DFT results

When a neutral Al vacancy (next to 4 Al, 4 In and 4 Zr) in Zr2In3Al3 (space group P-4m2) (32-atom cell) is calculated with PBE, the density of electronic states g(E) within roughly 0.4 eV on either side of the Fermi level is 0.432 states/eV per atom.
We ran PBE on a (110)-cut slab of ordered CoGa0.5Al0.5 (film thickness ~8 Å) and found that its work function φ is 4.84 eV.
We ran PBE on a 2D form of S5SeSn3 (space group R3) (1L) (remark: doubtful: it includes the strain energy of another functional's geometry) and found that its ΔE_f is -0.38 eV atom⁻¹.
When a neutral La vacancy in La2O3 (space group P6/mmm) (under +2% of biaxial strain in the (0001) plane, 30-atom cell) is calculated with PBEsol, the average outward displacement of the defect's nearest neighbors is 0.206 angstrom and the maximum change in position of a host atom is 0.400 angstrom.
When AgSe2Y (space group P3m1) is calculated with PET-OMAD-S+D3(BJ) (machine-learned potential), the lowest zone-centre optic mode frequency (negative when imaginary) is 70.33 cm^-1.
When a (0001) film of Y2O3 (about 10 Å thick) is calculated with HSE06@PBE, the ionization energy is 4.79 eV.
When ordered Hf0.5Zr0.5C (10-10) (space group R-3m) (film 5.7 angstroms in thickness) is calculated with PW91, the density of electronic states g(E) within roughly 0.2 eV on either side of the Fermi level is 0.650 states/eV per atom.
We ran PBE on Al4CuIr (space group R-3m) (remark: without LO-TO splitting) and found that its highest phonon wavenumber at q = 0 (without LO–TO splitting) is 307 cm^-1.
We ran PBEsol on B_C in AlCZr2 MAX phase (space group P63/mmc) (substitution level 1/8) and found that its lattice parameter along the a axis is 3.301 angstrom, its unit-cell edge length c is 14.55 angstrom, its average distance from the impurity site to the 6 nearest atoms is 2.326 angstrom and its ΔV_atom/V_atom is 0.833 %.
We ran r²SCAN+rVV10 on Pb_Sb in GaGe2SbTe5 (space group P3m1) (substitution level 1/4) and found that its density of electronic states g(E) within roughly 0.4 eV on either side of the Fermi level is 0.291 states/eV per atom.
We ran r²SCAN on ordered Hf0.5Zr0.5N (001) (space group Pmmn) (film 5.5 angstroms in thickness) (remark: doubtful: it includes the strain energy of another functional's geometry) and found that its γ_surf is 2.07 J m⁻².
When MgCdZn2Se2S2 (space group Cm) is calculated with PET-OMat-S (machine-learned potential), the bulk modulus B_0 is 55 GPa.
When neutral P_As (site 3 of 5) in As5Ga7PSb (space group Cm) (42-site supercell, all Δμ = 0 relative to the elemental phases) is calculated with PBEsol, the formation energy E_f is -0.11 eV.
When GeS2Se2Sn (space group Cm) is calculated with PBE+D3(BJ), the mean interlayer spacing ⟨d⟩ is 5.883 angstrom.
We ran LAK on a sheet of rucklidgeite (PbBi2Te4) (space group R-3m) (1 layer) and found that its CBM depth below vacuum is 4.00 eV.
When the (010) facet of scotlandite (O3PbS) (film 5.4 angstroms in thickness) is calculated with r²SCAN, the γ_surf is 0.35 J m⁻².
We ran AM05 on Fe3Ni2 (100) (space group C2/m) (film 11.3 angstroms in thickness) and found that its magnetization M is 1.80 μB/atom.
When cubic NiO (001) (film 12.6 angstroms in thickness) is calculated with revPBE (remark: not the ground state; doubtful), the spin polarisation near the Fermi level is -3.48 %.
We ran PBEsol+D3(BJ) on AsIn3PSb (010) (space group Imm2) (film 4.4 angstroms in thickness) and found that its ionization energy is 4.72 eV.
We ran PBE on C2Na2Pd (11-20) (space group P-3m1) (film 6.7 angstroms in thickness) and found that its CBM depth below vacuum is 3.45 eV.
When the (110) surface of Hg2SeTe (space group Pmc21) (11.6 Å film) is calculated with PBEsol, the average nearest-neighbor distance is 2.662 angstrom, the film thickness (nucleus to nucleus) is 9.701 angstrom and the shortest interatomic distance d_min is 2.542 angstrom.
When neutral Vac_Al (site 2 of 5) in Al5Co4Ti3 (space group Pm) (24-site supercell, all Δμ = 0 relative to the elemental phases) is calculated with AM05 (remark: doubtful: it includes the strain energy of another functional's geometry), the formation energy E_f is 2.08 eV.
We ran r²SCAN on ordered MgSe0.4Te0.6 (100) (space group C2/m) (film 18.3 angstroms in thickness) and found that its ionization energy is 5.37 eV.
When neutral Vac_K in body-centered cubic K (supercell size: 32 atoms) is calculated with PBEsol, the density of electronic states g(E) within roughly 0.4 eV on either side of the Fermi level is 0.788 states/eV per atom.